Calculations on interstitial H in amorphous InGaZnO4 of low density (5.53 g/cm³) (168-atom sample no. 1) with HSE06 (relaxed in HSE06) (remark: a learned potential made the glass; the activation energy is too high, to judge by measurements; the highest saddle's energy is only estimated) yield a long-range migration barrier from the lowest-energy site, charge state +1 of 1.23 eV.

With r2SCAN, we obtain for H interstitial in 5:1:6 (In:Ga:Zn) amorphous In-Ga-Zn oxide (average over samples) (remark: a learned potential made the glass; the activation energy is too high, to judge by measurements) a long-range migration barrier from the lowest-energy site, charge state +1 of 1.14 eV.

With HSE06, we obtain for H interstitial in an amorphous In-Ga mixed oxide (In:Ga = 1:5 by moles of metal) (simulation cell of 180 atoms, sample ID 6) (remark: a learned potential made the glass; the activation energy is too high, to judge by measurements) a long-range migration barrier from the lowest-energy site, charge state +1 of 1.63 eV.

With HSE06 (relaxed in HSE06), we obtain for H interstitial in 1:2:1 (In:Ga:Zn) amorphous In-Ga-Zn oxide (simulation cell of 171 atoms, sample ID 4) (remark: a learned potential made the glass; the activation energy is too high, to judge by measurements) a long-range migration barrier from the lowest-energy site, charge state +1 of 1.49 eV.

With HSE06 (relaxed in HSE06), we obtain for an O vacancy in amorphous In-Ga-Zn oxide (In:Ga:Zn = 3:2:1) (174-atom sample no. 1) (remark: a learned potential made the glass; not checked against measurements) a long-range migration barrier from the lowest-energy site, charge state +2 of 1.52 eV.

With HSE06 (relaxed in HSE06), we obtain for O vacancy in amorphous In–Ga–Zn–O with a cation ratio In:Ga:Zn of 4:2:3 (average over samples) (remark: a learned potential made the glass; not checked against measurements) a long-range migration barrier from the lowest-energy site, charge state +2 of 1.45 eV.

With HSE06, we obtain for H interstitial in 1:1:4 (In:Ga:Zn) amorphous In-Ga-Zn oxide (simulation cell of 156 atoms, sample ID 6) (remark: a learned potential made the glass; the activation energy is too high, to judge by measurements) a long-range migration barrier from the lowest-energy site, charge state +1 of 1.25 eV.

Calculations on O vacancy in amorphous In–Ga–Zn–O with a cation ratio In:Ga:Zn of 4:1:1 (simulation cell of 174 atoms, sample ID 1) with HISS (remark: a learned potential made the glass; not checked against measurements; the highest saddle's energy is only estimated) yield a long-range migration barrier from the lowest-energy site, charge state +2 of 1.79 eV.

With HISS, we obtain for interstitial H in amorphous In-Ga-Zn oxide (In:Ga:Zn = 1:3:2) (168-atom sample no. 1) (remark: a learned potential made the glass; the activation energy is too high, to judge by measurements; the highest saddle's energy is only estimated) a long-range migration barrier from the lowest-energy site, charge state +1 of 1.54 eV.

Calculations on H interstitial in an amorphous In-Zn mixed oxide (In:Zn = 1:2 by moles of metal) (simulation cell of 156 atoms, sample ID 1) with HISS (remark: a learned potential made the glass; the activation energy is too high, to judge by measurements) yield a long-range migration barrier from the lowest-energy site, charge state +1 of 1.30 eV.

Calculations on hydrogen interstitial (H_i) in amorphous Ga2O3 (simulation cell of 180 atoms, sample ID 2) with DD-PBE0 (remark: a learned potential made the glass; the activation energy is too high, to judge by measurements) yield a long-range migration barrier from the lowest-energy site, charge state +1 of 1.24 eV.

With r2SCAN, we obtain for interstitial H in amorphous In-Ga-Zn oxide (In:Ga:Zn = 2:1:2) (161-atom sample no. 3) (remark: a learned potential made the glass; the activation energy is too high, to judge by measurements) a long-range migration barrier from the lowest-energy site, charge state +1 of 1.00 eV.